## LaNiB3O7 (No. 67), gap: HSE06, wavelength: 589, thickness: 500
r2SCAN+U with independent particles and HSE06's gap results
polarization-dependent absorption edge shift: 0.27 eV
optical absorption coefficient α at 589 nm: 0.00 per μm
photovoltaic efficiency limit for an absorber thickness of 500 nm: 0.0 %
ε∞ (IPA): 3.43
Abbe number: 57.7

## hafnon (HfSiO4), gap: HSE06, wavelength: 193, thickness: 500
r2SCAN with independent particles and HSE06's gap results
polarization-dependent absorption edge shift: 0.00 eV
optical absorption coefficient α at 193 nm: 0.00 per μm
photovoltaic efficiency limit for an absorber thickness of 500 nm: 0.0 %
ε∞ (IPA): 3.46
Abbe number: 62.3
measured: HfSiO4 (phase not stated): electronic permittivity = 3.8

## RbBaTaS4 (No. 62), gap: HSE06, wavelength: 589, thickness: 500
r2SCAN with independent particles and HSE06's gap results
polarization-dependent absorption edge shift: 0.30 eV
optical absorption coefficient α at 589 nm: 0.00 per μm
photovoltaic efficiency limit for an absorber thickness of 500 nm: 1.4 %
ε∞ (IPA): 4.68
Abbe number: 12.8

## Mg2Mn2Ta2O9 (No. 165), gap: HSE06, wavelength: 589, thickness: 500
r2SCAN with independent particles and HSE06's gap results
polarization-dependent absorption edge shift: 0.04 eV
optical absorption coefficient α at 589 nm: 0.00 per μm
photovoltaic efficiency limit for an absorber thickness of 500 nm: 0.0 %
ε∞ (IPA): 4.01
Abbe number: 30.7